| Crystal | System | Functional | Remark | Reverse barrier height, E_b,rev, from products at infinite separation on the surface [eV] |
|---|---|---|---|---|
| the reaction ScBr* → Sc* + Br* on Al/Sc-terminated Al3Sc(111) precovered with 12.1 N per nm² | 1.16 nm² cell | RPBE//rev-vdW-DF2 | the surface itself rearranges; the layer rearranges into a higher form than its reference, and a lower one may exist; the layer rearranges into a lower form than its reference; an adsorbed state may be short-lived; the layer has a lower arrangement that the search missed; the barrier may be too high, as the path starts above the reactants' lowest state; the saddle has no imaginary mode on a rigid slab; may include a further rebuilding of the surface | 0.94 |
| *Si2H6 → *SiH3SiH2 + *H on Mo(110) predosed with oxygen to 8.0 atoms nm⁻² | 1.12 nm² cell | RPBE//rev-vdW-DF2 | the layer rearranges into a higher form than its reference, and a lower one may exist; an adsorbate has partly split | 0.31 |
| RhH(PF3)4(a) → RhH(PF3)3(a) + PF3(a) on phosphorus-precovered rhodium (111) at 5.1 P nm⁻² | 1.57 nm² cell | RPBE//rev-vdW-DF2 | the surface itself rearranges | 1.38 |
| the reaction MoBr2* → MoBr* + Br* on Si-terminated tetragonal MoSi2(112) precovered with 12.1 O per nm² | 1.24 nm² cell | rev-vdW-DF2 | this method missed its lab check on clean surfaces' barriers; the surface itself rearranges; the layer rearranges into a higher form than its reference, and a lower one may exist; the layer has a lower arrangement that the search missed; the saddle has no imaginary mode on a rigid slab; may include a further rebuilding of the surface; the products may have a lower form, or attract | 0.64 |